r2SCAN run on cubic Laves phase PuNi2 (space group Fd-3m), (100) surface, ending in half a plane of Ni over Pu finished: direction-averaged surface stress (tensile positive) = 1.9 N/m
r²SCAN+rVV10 with HSE06 band edges run on V2O5 (vanadia) (space group C2/m), Vac_V defect, in equilibrium with the host's decomposition products (remark: further charges may be stable) finished: midgap formation energy = 5.05 eV
HSE06 run on tetragonal SrTiO3 (space group I4/mcm), Na on Sr's site (remark: sensitive to the host's soft mode; the perfect host can distort, which the reference lacks; shallow levels aren't counted) finished: only stable defect charge = -1 e
r²SCAN+rVV10 run on HgC4N3H5Cl2 (011) surface (space group P21/m), terminated by H (out of NH2) over H (out of HCl2), 2 C (out of C3N), CNH (out of HgC2N2H2), CN (out of C3N), Cl (out of HCl2), NH (out of NH2) and H, from the bulk band edges finished: VBM depth below vacuum = 5.57 eV
HSE06 run on BiMnO(PO4) (space group P21/c), (10-1) surface, terminated by O over O, O and BiMn, from the bulk band edges finished: electron affinity (EA) = 2.03 eV
r2SCAN run on Sc0.75Y0.25VO4 (space group I41/a), configurationally random alloy finished: ΔH_f = -3.15 eV/atom
r2SCAN run on Sc4ZrO (301) surface (space group C2/c), terminated by Sc4ZrO over Sc4ZrO finished: direction-averaged surface stress (tensile positive) = 1.7 N/m
r2SCAN run on α-quartz silicon dioxide, (N_O–Li_i) defect complex (remark: the host may rearrange around N_O–Li_i(-2); some electrons of N_O–Li_i(-2) may be the host's own) finished: metastable (−/2−) thermodynamic transition level above the valence band edge = 6.22 eV
r2SCAN run on ordered Sn0.5Ge0.5F3 (111) surface (space group Fm-3m), terminated by half a plane of Sn over 3 F, from the bulk band edges finished: VBM depth below vacuum = 7.25 eV
r2SCAN run on Na3Ca2BiO6 (103) surface (space group Fddd), terminated by O over Na3Ca2BiO4 finished: occupied surface-state energy relative to the VBM = 0.67 eV, E_CBM − E_SS (lowest unoccupied surface state) = 0.17 eV, direction-averaged surface stress (tensile positive) = 1.3 N/m
r²SCAN+rVV10 run on Ba2NiGe (space group R3m) finished: exfoliation energy (E_exf) = 33.8 meV/Å², exfoliation energy per atom = 135 meV per atom, N(E_F) of the monolayer = 0.41 per eV per atom, monolayer WF = 2.74 eV, M_tot (monolayer) = 0.16 μB per formula unit
r2SCAN run on FeSbTe (100) surface (space group P21/c), terminated by Te over Fe finished: WF = 4.68 eV
r²SCAN with HSE06 band edges run on Ba3Al(BO3)3 (space group R-3), K_Ba defect (remark: further charges may be stable) finished: N_unpaired (q = 0) = 1, N_unpaired (q = -1) = 0.00
r²SCAN with HSE06 band edges run on La2Si2O7 (lanthanum disilicate) (space group C2/m), H_i defect finished: (+/−) thermodynamic transition level above the valence band edge = 4.00 eV, (+/−) thermodynamic transition level below the conduction band edge = 2.22 eV
r2SCAN run on ordered Sn0.25Ge0.75 (space group P-4m2), dilute-limit Si incorporation (remark: it replaces Sn; with a chemical potential of 0.0 eV for the replaced atom) finished: solution energy E_sol (elemental solute reference) = -0.04 eV
r2SCAN run on Y7ScO12 (space group C2/c), (110) surface, ending in YO2 over Y2O2 and, on the other side, ending in Y over Y2O3 finished: mean surface energy γ = 1.35 J/m², occupied surface-state energy relative to the VBM = 0.35 eV, E_CBM − E_SS (lowest unoccupied surface state) = 0.80 eV, average tensile surface stress (τ_11 + τ_22)/2 = 0.4 N/m
r2SCAN run on Y0.25Ga1.75O3 (space group C2/m), configurationally random alloy finished: ΔH_f = -2.25 eV/atom
r²SCAN+rVV10 with HSE06 band edges run on CdI2-type hafnium disulphide, V_S defect, growth conditions giving the lowest defect formation energy (remark: further charges may be stable) finished: charge-state +2 formation energy (E_F at the VB maximum) = -0.93 eV, charge-state +1 formation energy (E_F at the VB maximum) = 0.83 eV, charge-state 0 formation energy (E_F at the VB maximum) = 2.67 eV
r2SCAN run on Li2O2 (lithium peroxide) (space group C2/m), self-localized electron finished: energy gain upon self-trapping = 2.15 eV, E_c − E_t = 3.69 eV, energy cost of the lattice distortion = 1.54 eV, hopping barrier = 0.79 eV
r²SCAN with HSE06 band edges run on monoclinic sodium hexafluoroscandate, S_F defect, Wyckoff position 4e (0.25, 0.71, 0.42), at the chemical potential limit most favorable to the defect (remark: further charges may be stable) finished: charge-state +3 formation energy (E_F at the VB maximum) = -7.51 eV, charge-state +2 formation energy (E_F at the VB maximum) = -4.52 eV, charge-state +1 formation energy (E_F at the VB maximum) = -1.68 eV, charge-state 0 formation energy (E_F at the VB maximum) = 2.17 eV, charge-state -1 formation energy (E_F at the VB maximum) = 7.14 eV
HSE06 run on CaSi(BO3)2 (space group R-3), La on Ca's site finished: (+/0) thermodynamic transition level above the valence band edge = 6.64 eV, (+/0) thermodynamic transition level below the conduction band edge = 1.22 eV, (0/−) thermodynamic transition level above the valence band edge = 6.71 eV, (0/−) thermodynamic transition level below the conduction band edge = 1.14 eV, (−/2−) thermodynamic transition level above the valence band edge = 7.28 eV, (−/2−) thermodynamic transition level below the conduction band edge = 0.57 eV
r2SCAN run on Ti2P (11-20) surface (space group P-62m), terminated by 2 Ti over Ti finished: WF = 4.15 eV
HSE06 run on CuBe2GaSe4 (space group I-42m), (101) surface, ending in half a plane of Cu over Se, from the bulk band edges finished: VBM depth below vacuum = 5.80 eV
r²SCAN+rVV10 with HSE06 band edges run on BaMg5Bi4 (space group P-3m1), V_Ba defect finished: (0/−) thermodynamic transition level above the valence band edge = 0.01 eV, (0/−) thermodynamic transition level below the conduction band edge = 0.58 eV, (−/2−) thermodynamic transition level above the valence band edge = 0.03 eV, (−/2−) thermodynamic transition level below the conduction band edge = 0.56 eV